formula, space group, theory, result
V5Sn, Cmmm, r²SCAN, DOS at the Fermi level (SOC included) 0.92 per eV per atom
orthorhombic Ca6Pd5Sn, Immm, r²SCAN, DOS at the Fermi level (SOC included) 0.41 per eV per atom
BaCu2Au3, P6/mmm, r²SCAN, DOS at the Fermi level (SOC included) 0.39 per eV per atom
tetragonal Mg2Pt8Sb, P4/mmm, r²SCAN, DOS at the Fermi level (SOC included) 0.73 per eV per atom
orthorhombic V3Ir5, Cmmm, r²SCAN, DOS at the Fermi level (SOC included) 0.59 per eV per atom; cohesive energy with SOC 6.27 eV/atom
Ni2PtSb, P4/mmm, r²SCAN, DOS at the Fermi level (SOC included) 0.51 per eV per atom
tetragonal NiPdPt2, P4/mmm, r²SCAN, DOS at the Fermi level (SOC included) 0.76 per eV per atom
tetragonal Ti2Ni2Pt, P4/mbm, r²SCAN, DOS at the Fermi level (SOC included) 0.57 per eV per atom; cohesive energy with SOC 5.37 eV/atom
monoclinic KMgPu2Cl8, P2/m, r²SCAN+rVV10, DOS at the Fermi level (SOC included) 0.63 per eV per atom
monoclinic YIrSi, P21/c, r²SCAN, DOS at the Fermi level (SOC included) 0.27 per eV per atom; cohesive energy with SOC 6.15 eV/atom
Ba3CaPt, Pm-3m, r²SCAN, DOS at the Fermi level (SOC included) 0.67 per eV per atom
hexagonal Ca3PtSn5, P-62m, r²SCAN, DOS at the Fermi level (SOC included) 0.37 per eV per atom
Ag3Sb4F24, I-43d, r²SCAN, DOS at the Fermi level (SOC included) 0.39 per eV per atom
orthorhombic HfFeSn, Cmcm, r²SCAN, DOS at the Fermi level (SOC included) 0.55 per eV per atom
orthorhombic Pd3Bi2, Ibam, r²SCAN, DOS at the Fermi level (SOC included) 0.36 per eV per atom
orthorhombic Au8In2Ga, Immm, r²SCAN, DOS at the Fermi level (SOC included) 0.28 per eV per atom
tetragonal Hf2NbRh, P4/mmm, r²SCAN, DOS at the Fermi level (SOC included) 1.03 per eV per atom; cohesive energy with SOC 6.32 eV/atom
Ta3WSe8, Cm, r²SCAN+rVV10, DOS at the Fermi level (SOC included) 0.19 per eV per atom
orthorhombic Ca2LaPt3, Cmmm, r²SCAN, DOS at the Fermi level (SOC included) 0.34 per eV per atom; cohesive energy with SOC 4.89 eV/atom
tetragonal La2Pd4AuAl3, P-4m2, r²SCAN, DOS at the Fermi level (SOC included) 0.55 per eV per atom
hexagonal TaWCo6, P-6m2, r²SCAN, DOS at the Fermi level (SOC included) 0.54 per eV per atom; cohesive energy with SOC 5.36 eV/atom
Fr2K(CO3)2, C2/m, r²SCAN, DOS at the Fermi level (SOC included) 0.84 per eV per atom
monoclinic Rb3Tl2O4, C2/c, r²SCAN, DOS at the Fermi level (SOC included) 0.19 per eV per atom
cubic HfSn, P213, r²SCAN, DOS at the Fermi level (SOC included) 0.85 per eV per atom